We ran DFT-r2SCAN on Ni₃Pr₇ (P6₃mc) and found that its Im ε_inter at ħω = 3 eV is 12 and its Im ε_inter at ħω = 5 eV is 4.8.
We ran DFT-r2SCAN on AlBe₄Fe (F4̄3m) and found that its Be–Be nearest-neighbor distance is 2.10 Å, its Fe–Be nearest-neighbor distance is 2.49 Å and its Be–Al nearest-neighbor distance is 2.50 Å.